Simulation summary

## BiTeBr in Pmmn, (011) surface
r²SCAN+rVV10 results
surface formation energy: 0.21 J m-2

## CaFe3Ti4O12 in Im-3, no. 204
derived from Berry phases for the Born charges (r²SCAN+U) results
largest principal Born effective charge of Ti: 6.73 e